Within BEEF-vdW, VPbO2 in R-3m (uniaxial [11-20] strain of -2%) is found to have an electronic density of states near the Fermi level (within about 0.2 eV) of 0.825 states/eV per atom, an average v_F of 2.325 10⁵ m/s, a spin polarisation of the electronic states near the Fermi level of 90.26 %, a maximum site-projected spin moment of 1.743 μ_B, an energy relative to the unstrained structure of -2.178 meV/atom and a σ (uniaxial, tension positive) of -1.106 GPa.